When SbNbO4 in Cmc21 (+0.8% biaxial strain in the (001) plane) is calculated with DFT-PBEsol, the theoretical energy gap is 2.09 eV. In the lab, unstrained SbNbO4 (Pna21) shows a band gap of 3.12 eV (powder).